DFT results

At the DFT (PBEsol) level, NbTaSi$_{2}$C$_{4}$ (space group P3m1) (-1.6% uniaxial strain along [11-20]) (remark: without LO-TO splitting) shows a highest zone-center phonon of 729 cm-1.